Crystal  Case  Functional  Remark  Internal electric field along the film normal (positive along the polarization) [MV/cm]
MFM capacitor at V = 0 (film: Pca21 Hf₀.₅Zr₀.₅O₂ (001), both electrodes: W (110))  single-domain ordered-alloy slab with 10 cation planes, bcc tungsten strained to fit it, atomically abrupt interfaces, polarization measured from the cubic fluorite structure  LDA on r2SCAN+rVV10 geometries  not checked against measurements  1.4